Computed values

InNaO (No. 12) by DFT (r2SCAN) → E_f -1.1 eV per atom
Pt₂Si₂Y (No. 129) by DFT (r2SCAN) → bulk elastic modulus 167 GPa
Ba2Ir3O8 (C2/m) by DFT (r2SCAN) → theoretical density 8.24 g/cm3, atomization energy per atom 5.27 eV per atom
Ag₂Ga₂S₃Se (No. 5) by a photovoltaic cell's simulation (drift-diffusion, with HSE06's gap and AMSET on r²SCAN's bands) → power conversion efficiency under 405 nm laser illumination 44.4 %, FF under 405 nm laser irradiation 87 %, short-circuit responsivity under a 405 nm laser 326 mA/W, open-circuit photovoltage under laser excitation at 405 nm 1.57 V